bare tungsten(110), reaction Mo(C6H6)2 → C12H11Mo* + H* (by C-H scission) at a full inhibitor layer of butanethiol (bound by BuSH → C4H9* + S* + ½ H2; 2.7 per nm²), 1.48 nm² cell / r2SCAN+rVV10 (remark: not checked against measurements; a structure isn't fully relaxed; from a constrained structure, not a true saddle; the inhibitors move aside, over an unknown barrier; the top may be a constrained point on the way into the layer; the true top may be higher) / apparent activation energy relative to the separated reactants: 1.46 eV / inhibitor-induced shift in transition-state energy (inhibited minus uninhibited surface, each at its best site): 5.31 eV
OH-terminated amorphous SiO$_{2}$ (4.1 OH nm⁻²), reaction O-[C3H9Si]* + RuCp2 → O-Ru(C5H5)* + [C3H9Si]C5H5 (RuCp2 = bis(cyclopentadienyl)ruthenium) at a full inhibitor layer of (dimethylamino)trimethylsilane (bound by SiMe3(NMe2) + H* → SiC3H9* + C2H7N; 2.8 per nm²), less one molecule per cell,, 1.45 nm² cell / optB88-vdW//r2SCAN+rVV10 (remark: not checked against measurements; a higher saddle may lie on the way; an unconfirmed saddle; one patch of a glass that a learned potential made; the slab has a lower form) / apparent activation energy relative to the separated reactants: 2.96 eV / activation energy from the adsorbed state: 3.86 eV